orthorhombic PtNiGe (No. 59), Cu_Ni defect, Cu doping level: 25% by GGA-PBE → density of states within about 0.4 eV of the Fermi energy 0.456 states/eV per atom
NiCo2S4 (I41/amd), Pb substituting for Co, 1 in 8 by LDA → density of states within about 0.4 eV of the Fermi energy 0.654 states/eV per atom
hexagonal TaMoS2Se2 (No. 187), As_S defect, on 1 of 8 sublattice sites by PBE+D3(BJ) → density of states within about 0.4 eV of the Fermi energy 0.414 states/eV per atom
L12 TiZn3 (No. 221), Zr_Ti defect, Zr doping level: 25% by LDA → density of states within about 0.4 eV of the Fermi energy 0.700 states/eV per atom